Simulation summary

Formula; Case; Method; Remark; Ir 4f7/2 BE (vs. EF, one-point calibration to experiment) [eV]; Ir 4f7/2 relative binding energy (substrate line set to zero) [eV]; ΔBE_initial(Ir 4f7/2) vs. substrate peak [eV]; Final-state component of the Ir 4f7/2 CLS (referenced to the substrate line) [eV]
bare Ir(111) slab; "surface Ir atom (bonded to 9 Ir, and to C of the adsorbate; 0.2 Å above the adsorbate-free surface's top heavy atom) beside reacted COS (split into CO (on Ir) and S (on Ir)), surface concentration Γ = 0.98 nm⁻²"; r²SCAN ΔSCF on r²SCAN+rVV10 geometries; "its lab check passed, but had no case like this; other products may be lower"; 61.06; 0.25; -0.09; 0.34